orthorhombic Ba2SiO4 (space group Pnma), (101) surface, ending in 2 O over Ba, from the bulk band edges | DFT (r2SCAN) | electron affinity χ -0.3 eV
AgCuInGaTe4 (space group I-4), Sn on In's site, in the growth that favours it most | r2SCAN+rVV10 with HSE06 band edges | formation energy with the Fermi level at midgap 0.66 eV
GdMg2 (space group Fd-3m), (110) surface, terminated by a half layer of Mg over GdMg | DFT (r2SCAN) | atom-projected moment m of the Gd atoms closest to the surface 7.63 Bohr magnetons
PrRe4Si2 (space group Cmmm), (001) surface, ending in half a plane of PrRe2 over Re2Si2 | DFT (r2SCAN) | work function 3.8 eV
tetragonal ZrO2, molybdenum incorporated on the zirconium sublattice (Mo_Zr) | r2SCAN with HSE06 band edges | (−2/−1) charge transition level above the VBM 5.37 eV | (−2/−1) charge transition level below the CBM 0.34 eV
BaCu2F8 (space group C2), (001) surface, terminated by F over F, from the bulk band edges | hybrid DFT (HSE06) | electron affinity χ 7.5 eV
InAsS4 (space group I-4), chromium incorporated on the indium sublattice (Cr_In) | r2SCAN+rVV10 with HSE06 band edges (remark: further charges may be stable) | (+1/+2) charge transition level above the VBM 0.06 eV | (+1/+2) charge transition level below the CBM 2.88 eV | (0/+1) charge transition level above the VBM 0.93 eV | (0/+1) charge transition level below the CBM 2.01 eV | (−1/0) charge transition level above the VBM 1.91 eV | (−1/0) charge transition level below the CBM 1.03 eV
T′-type La3Ni2O6, (101) surface, terminated by NiO over O | DFT (r2SCAN) | surface energy γ 1.0 J/m2
Ca3Al2P4 (space group C2/c), phosphorus vacancy (V_P), at (0.16, 0.09, 0.94), Wyckoff 8f, defect E_form minimized over allowed chemical potentials | r2SCAN with HSE06 band edges | formation energy with the Fermi level at midgap 1.38 eV
ZrO1.875S0.125 (space group P21/c), random alloy | hybrid DFT (HSE06) | calculated energy gap including spin-orbit interaction 3.46 eV
monoclinic AlNbO4 (space group C2/m), Mg on Al's site | r2SCAN with HSE06 band edges | free-to-bound emission linewidth at room temperature (electron capture in charge state 0) 0.75 eV
Y2Co3Si5 (space group Ibam), (010) surface, ending in Si over YCo | DFT (r2SCAN) | surface energy γ 1.5 J/m2
KEuCu2Te4 (space group P4mm), (001) surface, terminated by a half layer of K over 2 Te | r2SCAN+rVV10 | work function 1.4 eV
Sc2S3 (space group Fddd), scandium vacancy (V_Sc), 16g site at (0.12, 0.12, 0.38) | hybrid DFT (HSE06) | (−1/+1) charge transition level above the VBM 0.88 eV | (−1/+1) charge transition level below the CBM 1.11 eV | (−3/−1) charge transition level above the VBM 1.12 eV | (−3/−1) charge transition level below the CBM 0.88 eV
LaRh2P2 (space group P4/nmm), (101) surface, terminated by P over Rh | DFT (r2SCAN) | work function 4.3 eV
C18H28Cl4N4O10S2Zn (space group P-1), (1-10) surface, terminated by H (out of CHS) over H (out of CH), H, C (out of CH), CH (out of COH), a half layer of H, N, H (out of CH), Cl, C (out of CH), a half layer of H, O (out of COH), H, Cl, O, H (out of CH), H, CH2, C (out of CH), CH, H, CS (out of CHS) and C2O2 | r2SCAN+rVV10 | mean tensile surface stress (τ_11 + τ_22)/2 0.1 N/m